First-principles data

LDA on r2SCAN+rVV10 geometries gives a shorted FeCAP made of (001)-oriented Pca21 Hf0.5Zr0.5O2 and W(110) electrodes (8 cation planes thick, ordered alloy, bcc W strained to fit the film, abrupt single-domain model, polarization counted from cubic fluorite, with Sc in place of all the outermost cations and 1/2 O removed for each outermost cation at its top interface) (remark: not checked against measurements; such voltages were far off in lab checks, mostly with the wrong sign) a built-in potential difference at zero D field (electron SBH, top minus bottom) of -0.12 V.